SrZn15O16 [Cm] by B3LYP -> total magnetic moment per atom 0.0 μB/atom
CaPb15Tm8Sb8O48 [P1, No. 1] by r2SCANh (remark: 4f moments left out) -> total magnetic moment per atom 0.0 μB/atom
Al2TeSe2 [I4_1md, No. 109] by r2SCAN+rVV10 -> total magnetic moment per atom 0.0 μB/atom
ordered ZnTe0.25Se0.75 [I-42m, No. 121] by r²SCAN -> total magnetic moment per atom 0.0 μB/atom
cinnabar HgTe by optB86b-vdW -> total magnetic moment per atom 0.0 μB/atom
Au2Al2Te3Se [C2, No. 5] by r2SCAN+rVV10 -> total magnetic moment per atom 0.0 μB/atom
Lu2ReIr3 [P6_3/mmc, No. 194] by r²SCAN -> total magnetic moment per atom 0.0 μB/atom
Ba24Sr11ZnO36 [Pm, No. 6] by r2SCAN0 -> total magnetic moment per atom 0.0 μB/atom